{"formula": "iPrOH adsorbed on bare Pd(111)", "case": "coverage 0.95 per nm², intact", "xc": "r2SCAN+rVV10", "shortest bond from adsorbate O to surface Pd [Å]": 2.29, "largest change in C-O bond length on adsorption [Å]": 0.022, "largest change in C-H bond length on adsorption [Å]": 0.013}